Computed values

r²SCAN with HSE06 band edges run on hexagonal Tb3WO6(BO3) (#173), cerium-for-terbium substitution (remark: further charges may be stable) finished: emission linewidth at 300 K for hole capture by the 0 charge state = 0.57 eV